compound; symmetry; case; method; result
Ta3TiC2Pb2; P3m1; on the lattice of Ta3TiC2Ge2; PET-OMat-S (machine-learned potential); "elastic constant C44 187.0 GPa; Poisson's ratio (Hill average) 0.314; longitudinal speed of sound in a polycrystal 5.485 km/s; transverse speed of sound in a polycrystal 2.859 km/s; elastic Debye temperature 394.9 K"
CaLa₂Ag₆; P6/mmm, No. 191; -; PET-OMat-S (machine-learned potential); "elastic constant C44 15.50 GPa; Poisson's ratio (Hill average) 0.367; longitudinal speed of sound in a polycrystal 2.999 km/s; transverse speed of sound in a polycrystal 1.375 km/s; elastic Debye temperature 158.2 K"
Sc2RhCu; Fm-3m; -; HISS; "elastic constant C44 43.74 GPa; Poisson's ratio (Hill average) 0.344; longitudinal speed of sound in a polycrystal 5.293 km/s; transverse speed of sound in a polycrystal 2.579 km/s; elastic Debye temperature 336.3 K"
Pb3HgTe4; P4/mmm; -; PBEsol; "elastic constant C44 9.16 GPa; Poisson's ratio (Hill average) 0.324; longitudinal speed of sound in a polycrystal 2.844 km/s; transverse speed of sound in a polycrystal 1.450 km/s; elastic Debye temperature 152.5 K"
Ca₂TlGaN₂; P4mm, No. 99; -; SevenNet-0 (machine-learned potential); "elastic constant C44 22.82 GPa; Poisson's ratio (Hill average) 0.302; longitudinal speed of sound in a polycrystal 3.830 km/s; transverse speed of sound in a polycrystal 2.041 km/s; elastic Debye temperature 259.8 K"
Ga₆AsBi₅; R3, No. 146; -; PET-OMAD-S (machine-learned potential); "elastic constant C44 16.75 GPa; Poisson's ratio (Hill average) 0.295; longitudinal speed of sound in a polycrystal 3.110 km/s; transverse speed of sound in a polycrystal 1.677 km/s; elastic Debye temperature 179.4 K"
CaZnCdWO₆; R3, No. 146; -; MACE-MPA-0 (machine-learned potential); "elastic constant C44 44.26 GPa; Poisson's ratio (Hill average) 0.310; longitudinal speed of sound in a polycrystal 5.270 km/s; transverse speed of sound in a polycrystal 2.765 km/s; elastic Debye temperature 389.4 K"
NpRu₂Si₂; I4/mmm, No. 139; -; MACE-MPA-0 (machine-learned potential); "elastic constant C44 44.58 GPa; Poisson's ratio (Hill average) 0.342"
W2IrPtNi2; P4mm; -; HSE06; "elastic constant C44 149.5 GPa; Poisson's ratio (Hill average) 0.318; longitudinal speed of sound in a polycrystal 4.951 km/s; transverse speed of sound in a polycrystal 2.556 km/s; elastic Debye temperature 357.0 K"
Ca2SnMg2Se5; I4mm; -; MACE-MPA-0 (machine-learned potential); "elastic constant C44 16.01 GPa; Poisson's ratio (Hill average) 0.285; longitudinal speed of sound in a polycrystal 4.373 km/s; transverse speed of sound in a polycrystal 2.399 km/s; elastic Debye temperature 272.8 K"
SnTiF₆; Fm-3m, No. 225; -; LDA; "elastic constant C44 1.33 GPa; Poisson's ratio (Hill average) 0.392"
Co₅Cu; P-6m2, No. 187; -; PET-OMat-S (machine-learned potential); "elastic constant C44 65.87 GPa; Poisson's ratio (Hill average) 0.291; longitudinal speed of sound in a polycrystal 5.531 km/s; transverse speed of sound in a polycrystal 3.005 km/s; elastic Debye temperature 449.0 K"
Sr₃Au₂Zn₂As₄; P-3m1, No. 164; -; PET-MAD-S 1.6 (machine-learned potential); "elastic constant C44 26.41 GPa; Poisson's ratio (Hill average) 0.263; longitudinal speed of sound in a polycrystal 3.829 km/s; transverse speed of sound in a polycrystal 2.170 km/s; elastic Debye temperature 249.2 K"
CrAlF₆; R-3, No. 148; -; PBEsol; "elastic constant C44 73.90 GPa; largest spin moment on one atom 2.793 μB; magnetocrystalline anisotropy (positive for an easy axis) -0.002 meV/atom; magnetocrystalline anisotropy per volume (positive for an easy axis) -0.024 MJ/m³; orbital moment of the most magnetic element -0.039 μB; Poisson's ratio (Hill average) 0.047"
CaCuAs; I4₁md, No. 109; -; MACE-MPA-0 (machine-learned potential); "elastic constant C44 30.70 GPa; Poisson's ratio (Hill average) 0.278; longitudinal speed of sound in a polycrystal 4.758 km/s; transverse speed of sound in a polycrystal 2.638 km/s; elastic Debye temperature 319.3 K"
Co₄NiCu; P-6, No. 174; -; PET-OMat-S (machine-learned potential); "elastic constant C44 70.82 GPa; Poisson's ratio (Hill average) 0.309; longitudinal speed of sound in a polycrystal 5.768 km/s; transverse speed of sound in a polycrystal 3.035 km/s; elastic Debye temperature 454.8 K"
Sc2PbZrO6; R3; -; SevenNet-l3i5+D3(BJ) (machine-learned potential); "elastic constant C44 50.93 GPa; Poisson's ratio (Hill average) 0.322; longitudinal speed of sound in a polycrystal 5.888 km/s; transverse speed of sound in a polycrystal 3.019 km/s; elastic Debye temperature 426.1 K"
PAt3; R-3; on the lattice of AsAt3; PET-MAD-S 1.6+D3(BJ) (machine-learned potential); "elastic constant C44 5.91 GPa; Poisson's ratio (Hill average) 0.205"
RbBaCl₃; P4/mbm, No. 127; -; PET-OMAD-S (machine-learned potential); "elastic constant C44 7.29 GPa; Poisson's ratio (Hill average) 0.338"
TiTa₂Mo₆; P-31m, No. 162; -; EAM (force field); "elastic constant C44 90.60 GPa; Poisson's ratio (Hill average) 0.309; longitudinal speed of sound in a polycrystal 5.628 km/s; transverse speed of sound in a polycrystal 2.958 km/s; elastic Debye temperature 388.5 K"
Co₂Pt₃Ni₂; R3m, No. 160; -; EAM (force field); "elastic constant C44 61.22 GPa; Poisson's ratio (Hill average) 0.358; longitudinal speed of sound in a polycrystal 4.324 km/s; transverse speed of sound in a polycrystal 2.033 km/s; elastic Debye temperature 291.5 K"
MgZn₄SSe₄; I-4m2, No. 119; at the lattice parameters of CdZn₄SSe₄; PET-OMat-S (machine-learned potential); "elastic constant C44 32.41 GPa; Poisson's ratio (Hill average) 0.286; longitudinal speed of sound in a polycrystal 4.368 km/s; transverse speed of sound in a polycrystal 2.392 km/s; elastic Debye temperature 275.1 K"
KBiZr₂O₆; R3, No. 146; -; PET-MAD-S 1.6 (machine-learned potential); "elastic constant C44 63.24 GPa; Poisson's ratio (Hill average) 0.239; longitudinal speed of sound in a polycrystal 5.582 km/s; transverse speed of sound in a polycrystal 3.267 km/s; elastic Debye temperature 443.9 K"
Ta₅Pd; P4/mmm, No. 123; -; EAM (force field); "elastic constant C44 82.81 GPa; Poisson's ratio (Hill average) 0.353; longitudinal speed of sound in a polycrystal 4.165 km/s; transverse speed of sound in a polycrystal 1.984 km/s; elastic Debye temperature 254.0 K"